When Mg3Sc4Rh (1 1 0) (#123) (11.5 Å film) is calculated with HSE06 (remark: doubtful: it includes the strain energy of another functional's geometry), the surface energy is 1.16 J/m².

When Ti8In (1 0 0) (#139) (8.9 Å film) is calculated with r2SCAN, the surface energy is 2.25 J/m².

We ran SevenNet-l3i5 (machine-learned potential) on Pd8Sn (1 1 0) (#139) (5.9 Å film) and found that its surface energy is 1.40 J/m².

When Al2Si2O7 (0 1 0) (#14) (14.0 Å film) is calculated with r2SCAN, the surface energy is 1.21 J/m².

When the (110) surface of Mg4ZnGa (P4/mmm) (4.6 Å film) is calculated with r2SCAN, the surface energy is 0.76 J/m².

We ran BEEF-vdW on MgScHf (1 0 0) (#129) (11.1 Å film) (remark: doubtful: it includes the strain energy of another functional's geometry) and found that its surface energy is 1.41 J/m².

When Cs2TlMnCl6 (1 1 0) (#225) (14.9 Å film) is calculated with LDA (remark: doubtful: it includes the strain energy of another functional's geometry), the surface energy is 0.24 J/m².

We ran AM05 on SrSnO3 (1 1 0) (#63) (6.1 Å film) (remark: doubtful: it includes the strain energy of another functional's geometry) and found that its surface energy is 1.10 J/m².

When MgHfSn2 (11-20) (#166) (8.3 Å film) is calculated with r2SCAN+SOC (remark: doubtful: it includes the strain energy of another functional's geometry), the surface energy is 0.87 J/m².

When Ba3Ge4 (0 1 0) (#71) (7.5 Å film) is calculated with HISS (remark: doubtful: it includes the strain energy of another functional's geometry), the surface energy is 0.79 J/m².

We ran HSE06 on ordered AlP0.5As0.5 (1 1 0) (#122) (7.9 Å film) and found that its surface energy is 0.89 J/m².

We ran PBEsol on Sc3Mn2PdGe3 (0 1 0) (#38) (16.9 Å film) (remark: not the ground state) and found that its surface energy is 2.07 J/m².